Simulation summary

Within DFT (r2SCAN), the (112) surface of Ge2 La1 Pt5 (No. 139) is found to have a surface energy of 0.44 J m⁻².
Within DFT (r2SCAN), the (112) surface of As1 Be1 K1 O4 (No. 82) is found to have a surface energy of 0.68 J m⁻².
The (101) surface of Nb1 O7 Sm3 (No. 63) was studied in DFT (r2SCAN) (remark: may be polar), where its surface energy equals 1.19 J m⁻².
Within DFT (r2SCAN), the (001) surface of K1 Na3 O5 W1 (No. 12) is found to have a surface energy of 0.31 J m⁻².
Within DFT (r2SCAN), the (221) surface of La3SbO7 (Cmcm) is found to have a surface energy of 1.29 J m⁻².
Within DFT (r2SCAN), the (10-2) surface of La4 O9 Ra3 (No. 9) is found to have a surface energy of 0.72 J m⁻².
The (110) surface of Ba2 O5 Sc2 (No. 55) was studied in DFT (r2SCAN), where its surface energy equals 0.83 J m⁻².
Within DFT (r2SCAN), the (110) surface of Mo1 Ti1 Zr1 (No. 74) is found to have a surface energy of 2.21 J m⁻².
Within DFT (r2SCAN), the (10-12) surface of C3 Ti2 V1 (No. 164) is found to have a surface energy of 1.54 J m⁻².
Within DFT (r2SCAN), the (211) surface of La2Zr2O7 (Fd-3m) is found to have a surface energy of 1.71 J m⁻².
Within DFT (r2SCAN), the (321) surface of Au3 La3 Sb4 (No. 220) (remark: may be polar) is found to have a surface energy of 0.95 J m⁻².
Within DFT (r2SCAN), the (11-1) surface of Be1 Mg7 S24 Zn16 (No. 6) is found to have a surface energy of 0.51 J m⁻².